First-principles data

Calculations on the etch step (*O)SiCl3 + HCl(g) + H2O(g) → *OH + H2O(g) + SiCl4(g) (HCl breaking the last Si-O back bond, with H2O as the proton's relay; once the site has reacted with 2 HCl) on (101)-oriented SiO2 in the alpha-cristobalite phase with 4.9 surface Cl atoms per nm² (supercell cross-section 1.63 nm²) with r2SCAN+rVV10 (remark: this method missed its lab check on barriers) yield an activation barrier (from the adsorbed state) of 1.56 eV, a transition-state energy (relative to the separated reactants) of 0.85 eV, a reverse barrier (from the adsorbed products) of 1.58 eV and an overall barrier (largest rise from any state to a later one, desorption included) of 1.56 eV. Calculations on the Tc_C defect in diamond (C) (charge +1, spin 1, about Td symmetry, nucleus: Tc with 12 C at 1.84 to 2.58 Å, part of the defect and with the most spin) with HSE06 hybrid DFT (remark: transition-metal guests' couplings missed their lab check; the orbital term is left out, and may be large) yield an isotropic ⁹⁹Tc hyperfine coupling a of -193 MHz and an axial ⁹⁹Tc hyperfine coupling b (A∥ = a + 2b) of 0.00 MHz. With r2SCAN molecular dynamics, we obtain for the recoil ejection of HfF3 from the surface of rearranged form of fluorinated monoclinic HfO2(-111), with F, then modified (O replaced by 2 F: 0.8 per nm²) (kick along the outward normal to the group HfF3 as a whole, which has 3 Hf-F bonds to the surface and whose Hf lies 1.07 Å below the highest atom, 1.31 nm² cell at 0 K) (remark: not checked against measurements; it probably comes clear as an ion, and the cost of making it neutral is counted; may be off, as the trajectory didn't conserve energy well; the threshold for a recoil of one of its atoms alone could be quite different) a threshold recoil energy of 9.31 eV and a ratio of the threshold recoil energy to the frozen-atom removal energy of 1.02. With harmonic transition-state theory on r2SCAN+rVV10//rev-vdW-DF2, we obtain for the reaction Hf(NH3)CpCl* → Hf(NH2)CpCl* + H* on Hf/N-terminated HfN(100) (remark: the same calculation in rev-vdW-DF2 missed its lab check on barriers; the barrier may be too low, as DFT didn't follow the whole path) a log10 of the forward rate constant in s⁻¹ (200 °C) of 8.1, a log10 of the forward rate constant in s⁻¹ (300 °C) of 9.0, a log10 of the forward rate constant in s⁻¹ (400 °C) of 9.6 and a log10 of the backward rate constant in s⁻¹ (300 °C, per site at unit coverages) of -9.6.